DFT results

compound; symmetry; case; functional; result
orthorhombic HfGa₅ intermetallic; Cmmm, #65; on the lattice of HfAl5; LAK; DOS within ~0.2 eV of E_F 0.407 states/eV per atom
hexagonal yttrium platinum boride YPt₃B₂; P6/mmm, #191; -; r2SCAN+SOC; DOS within ~0.2 eV of E_F 0.548 states/eV per atom
C11b Ti₂Pd; -; +1.5% biaxial strain in the (110) plane, other dimensions held; WC; "DOS within ~0.2 eV of E_F 0.677 states/eV per atom; mean carrier speed at the Fermi energy 3.889 10⁵ m/s"
trigonal WReS₃Te; P3m1, #156; +1.12% shear strain between [0001] and [1-100]; optB88-vdW; "DOS within ~0.2 eV of E_F 0.403 states/eV per atom; strain-induced change in total energy 0.084 meV/atom; stress in shear 0.125 GPa"